First-principles data

At the r²SCAN level, CrRu₂MgZn (Pmmn) (+1.5% (100) biaxial strain) shows a longest distance from Cr to its first shell of neighbours of 3.143 Å and a strain normal to the (100) plane of -1.236 %.
At the r²SCAN level, alpha-MnMoO4-type chromium vanadate (under an applied pressure of 1.5 GPa) shows a longest distance from Cr to its first shell of neighbours of 2.052 Å and a change in volume of -0.887 %.
At the r²SCAN level, Ta₁₁Cr (Cmmm) (under an applied pressure of 12 GPa) shows a longest distance from Cr to its first shell of neighbours of 2.748 Å and a change in volume of -5.150 %.
According to GGA-PBEsol, Cr₇Ga₃ (C2/m) (uniaxial strain ε = +4.5% along [010]) (remark: doubtful) has a longest distance from Cr to its first shell of neighbours of 3.060 Å and a mean transverse strain of -1.030 %.
According to r²SCAN, MoCr₂Ge (Ama2) (under an applied pressure of 3 GPa) has a longest distance from Cr to its first shell of neighbours of 2.908 Å and a change in volume of -1.161 %.
At the r²SCAN+D3(BJ) level, CrIrTe (Cmcm) (at 4 GPa) shows a longest distance from Cr to its first shell of neighbours of 2.742 Å and a change in volume of -6.199 %.
According to r²SCAN, VCrB₂ (Amm2) (+0.75% (001) biaxial strain) has a longest distance from Cr to its first shell of neighbours of 2.286 Å and a strain normal to the (001) plane of -0.339 %.
At the GGA-PBEsol level, CrCo₂ (Cm) (under an applied pressure of 4 GPa) shows a longest distance from Cr to its first shell of neighbours of 2.503 Å and a change in volume of -1.381 %.